DFT results

Formula & Space group & Functional & V$_{zz}$(Br) [×10²¹ V/m²] & EFG asymmetry parameter η at the Br site & Size of the Br NMR quadrupolar coupling C$_{Q}$ [MHz] & Highest pure quadrupole resonance frequency of bromine [MHz] & V$_{zz}$(F) [×10²¹ V/m²] & EFG asymmetry parameter η at the F site \\
\hline
UBrF$_{2}$ & Cmcm, orthorhombic & r²SCAN+U & 13.8 & 0.92 & 103 & 58.3 & -3.57 & 0.17 \\